Computed values

* Pb3Sn3S2Se4 (#164): r2SCAN formation energy per atom -0.54 eV/atom
* ZnSnBi2 (#123): PBEsol (remark: doubtful: it relaxed to a cell whose proportions differ from the given one's by over 8%) mean atomic volume 25.8 A^3/atom
* LiZn2GaO4 (#121): LDA+U mean atomic volume 10.9 A^3/atom
* Ag2NiGeSe4 (#82), no spin: r2SCAN (remark: doubtful: it includes the strain energy of another functional's geometry) energy with respect to the ferromagnetically initialized state 148.8 meV per Ni atom